DFT results

Task: estimate the r2SCAN result for Fe4RhPd4 [I4/mmm].
Answer: interband ε2 (3 eV) 14 and interband ε2 (5 eV) 5.7

Q: What does r2SCAN give for MoRu$_{3}$ [Pmmn, orthorhombic]?
A: The interband ε2 (3 eV) is 36 and the interband ε2 (5 eV) is 11.